| formula | symmetry | method | volume [Å³/atom] |
|---|---|---|---|
| strontium molybdenum tungsten oxide Sr₂MoWO₆ | C2/m | PET-OMat-S (machine-learned potential) | 13.6 |
| Si₄CGe₃ | P3m1 | GGA-PBEsol | 18.3 |
| Ti₄RuPd intermetallic | P4/mmm | MACE-MPA-0 (machine-learned potential) | 15.6 |
| SrTaNO₂ | I4cm | r2SCAN meta-GGA | 13.2 |